Calculated properties

amorphous form of In<sub>2</sub>O<sub>3</sub>, In atom (bonded to 6 O at 2.06 to 2.34 Å) (the lower in coupling of 2 such), defect-free, melt-quenched sample 6
functional: r2SCAN with semicore states
remark: such values missed their lab check, which had only other elements; a learned potential made the glass; the sign means little, as η is near 1
quadrupole coupling constant C_Q of ¹¹⁵In: -135 MHz

the reaction Rh(cod)(Cp)* → Rh(Cp)* + cod* on Rh(211) precovered with 7.9 O per nm², 1.78 nm² cell, cod: 1,5-cyclooctadiene
functional: rev-vdW-DF2
remark: DFT didn't follow the whole path
breaking Rh-C bond distance at the TS: 3.11 Å
TS imaginary mode frequency with a frozen slab (absolute value): 65 cm-1
q<sub>Bader</sub>(ads) at the TS: 0.89 e
ZPE correction to E<sub>a</sub>,fwd: 0.06 eV

zinc-blende InP in F-43m, C on P's site next to P on In's site, charge -1, C3v symmetry
functional: HSE06 at r2SCAN's lattice
d(P–C) at the defect (64-atom host supercell, 1 k-point): 1.728 Å

HCOOH adsorbed on the Mo(321) surface precovered with 1.2 × 10^14 C<sub>6</sub>H<sub>6</sub>/cm², slab area 1.67 × 10⁻¹⁴ cm² per cell
functional: r2SCAN+rVV10//rev-vdW-DF2
remark: the same calculation in rev-vdW-DF2 missed its lab check on clean surfaces
chemisorption or physisorption energy (negative if bound): -2.10 eV

amorphous Ga-Zn oxide (Ga:Zn = 2:1), O atom (bonded to 3 Ga; 2.99 Å from the defect) at an O vacancy (charge 0; the missing O was bonded to 2 Ga and 1 Zn; nearest metals Ga at 1.5 Å, Ga at 1.6 Å, Zn at 2.4 Å, Zn at 3.1 Å and Ga at 3.2 Å)
functional: LAK on r2SCAN geometries
remark: such values missed their lab check; a learned potential made the glass
oxygen-17 quadrupolar coupling C_Q: 4.24 MHz

Zn-O cleavage step in wet etching of In, Ga, Zn or Sn oxide (e.g. IGZO or ITO) with aqueous HCl (cluster model Zn(OH)(H<sub>2</sub>O)<sub>2</sub>-OZn(OH)(H<sub>2</sub>O)<sub>2</sub>), route starting with metal binding of the new group, in 1 M pre-associated etchant with 3 extra explicit solvent waters
functional: r2SCAN-D4/SMD//B3LYP-D4
remark: this method missed its lab check; includes the metal's uptake of water; the metal may hold too few waters; forms with a further bridge, which can be much lower, were left out
ΔG‡(TS2) with respect to the separated reactants for Zn–O bond scission at 25 °C: -50.5 kJ/mol

solid In(C9H15O2)3 (C9H15O2 has SMILES CCCCC(C(C)=O)=C(C)[O-]), molecular crystal, space group P-1, 2 formula units per primitive cell, hypothetical packing copied from the Co analogue
functional: rev-vdW-DF2
remark: this method missed its lab check on differences between like compounds; this functional's sublimation energies depend on the pseudopotentials
ΔE<sub>sub</sub> (static, no vibrations): 195.4 kJ/mol
subl. enthalpy (298 K, ΔE<sub>static</sub> − 2RT approximation): 190.4 kJ/mol
energy required to separate the crystal into isolated molecules frozen at their crystal geometry: 219.1 kJ/mol
ΔE<sub>intra</sub> (crystal conformation → relaxed gas-phase conformation): -23.8 kJ/mol

c-BAs, substitutional vanadium on the B site, total magnetic moment 2 μB for q = 0 and 3 μB for q = -1, metastable configuration at q = -1
functional: DD-r2SCAN
remark: such values missed their lab check
vertical photoionization energy for electron emission from charge state -1: 0.46 eV
vertical emission energy for radiative capture of a hole by the defect in charge state -1: 1.42 eV
vertical valence-band-to-defect transition energy, initial charge 0: 1.87 eV

amorphous indium gallium zinc oxide with an atomic ratio of In:Ga:Zn = 10:1:1, O atom (bonded to 2 In and 1 Ga; 3.97 Å from the defect) at interstitial H (charge -1; as H on metal; nearest metals In at 1.9 Å, In at 2.0 Å, Zn at 2.5 Å, In at 3.0 Å and In at 3.6 Å)
functional: r2SCAN
remark: not checked against measurements; a learned potential made the glass; usually not the lowest form at this charge; without the cell's charged background, about 0.2 eV higher per unit of positive charge; with the core hole its sign may differ
O 1s binding energy shift in the initial-state approximation, relative to the O mean in the pristine film: -0.18 eV
ΔE<sub>B</sub>(O 1s, initial state) with respect to the same site in the defect-free cell: -0.12 eV

HfSiO4 in I41/amd, Al on Si's site next to a vacancy of O, charge 0, spin 1/2, about Cs symmetry
functional: HSE06
integrated spin density summed over all Al sites: 0.41 electrons
integrated spin density summed over all Hf sites: 0.27 electrons
integrated spin density summed over all O sites: 0.31 electrons
integrated spin density summed over all Si sites: 0.01 electrons

ruthenium oxide (RuO<sub>2</sub>) in P4<sub>2</sub>/mnm, tetragonal, Cl at a vacancy trap on the Ru sublattice, Cl coordinated by 1 O
functional: r2SCAN
remark: run without spin, though r2SCAN would give the crystal moments; rough, from a coarse k-mesh
defect relaxation volume: 7.0 Å³

CO<sub>2</sub> adsorbed on the Ir(100) surface
functional: r2SCAN+rVV10//rev-vdW-DF2
remark: the same calculation in rev-vdW-DF2 missed its lab check
chemisorption or physisorption energy (negative if bound): -0.59 eV
formation energy (gas-phase references: H<sub>2</sub>O, CH<sub>4</sub>, H<sub>2</sub>): 1.73 eV